Computed values

At the r2SCAN+rVV10 level, the reaction Si-N + H2 → Si-H + H-N of one molecule with one Si-N bond in amorphous Si3N4 (at one 1.74 Å bond picked as typical, with the attacked Si bonded to 4 N, and the leaving N to 3 Si at angles of 93° and 145° to the bond) (remark: a learned potential made the glass; the attacked bond doesn't fully break) shows a zero-point energy correction to the reaction energy (relative to the free gas and the empty glass) of 0.30 eV.